DFT results

| Crystal | Functional | Result |
|---|---|---|
| rock-salt LiF (100) grown on tetragonal BaWO₄ (001) | r2SCAN+rVV10 | work of separation per unit area 0.464 J m⁻²; shortest distance across the interface 2.15 Å; interface dipole potential step ΔV -0.148 eV |
| orthorhombic Ag₃PSe₄ (010)/monoclinic Zn₃Mo₂O₉ (001) interface | r2SCAN+rVV10 with HSE06 band edges | VBO (Ag₃PSe₄ relative to Zn₃Mo₂O₉) 1.82 eV; CBO (Ag₃PSe₄ relative to Zn₃Mo₂O₉) -1.25 eV |